monoclinic KPb₂Cl₅ (potassium lead chloride) (P2₁/c, monoclinic) was studied in revPBE (remark: the highest of several in any direction), where its LO phonon frequency at Γ equals 214 cm-1.
In experiments on AgF (Fm-3m), the zone-centre LO phonon is 9.6 THz, or 320 cm⁻¹ (NaCl structure). Within vdW-DF2, rock-salt AgF (Fm-3m) (remark: the same as its TO mode, since it is a metal in this method) is found to have a LO phonon frequency at Γ of 158 cm-1.
Within r2SCAN+rVV10, Ta3N5 (Cmcm) (remark: the highest of several in any direction) is found to have a LO phonon frequency at Γ of 962 cm-1.
cubic double perovskite barium magnesium tungstate was studied in r2SCAN+D4 (remark: the highest of several), where its LO phonon frequency at Γ equals 708 cm-1.
tetragonal Ca₁₂Al₁₄O₃₃ (C12A7) (I-4, tetragonal) was studied in PBE+D3 (remark: the highest of several in any direction), where its LO phonon frequency at Γ equals 910 cm-1.
Within r2SCAN meta-GGA, ilmenite NiTiO3 (R-3) (remark: the highest of several in any direction; with HSE06's ε∞) is found to have a LO phonon frequency at Γ of 799 cm-1.
Within BLYP, monoclinic lanthanum vanadate (remark: the highest of several in any direction) is found to have a LO phonon frequency at Γ of 887 cm-1.
pyrochlore lanthanum hafnate was studied in GGA-PBE (remark: the highest of several), where its LO phonon frequency at Γ equals 620 cm-1.
ε-iron monosilicide (P2₁3, cubic) was studied in r2SCAN+D3 (remark: the highest of several), where its LO phonon frequency at Γ equals 530 cm-1.
rutile tin dioxide was studied in HSE06+D3 (remark: the highest of several in any direction), where its LO phonon frequency at Γ equals 775 cm-1.
rhombohedral Cr₂O₃ (chromium(III) oxide) (R-3c, rhombohedral) was studied in DFT-LDA (remark: the highest of several in any direction), where its LO phonon frequency at Γ equals 691 cm-1.
tetragonal terbium phosphate was studied in GGA-PBE (remark: the highest of several in any direction), where its LO phonon frequency at Γ equals 1133 cm-1.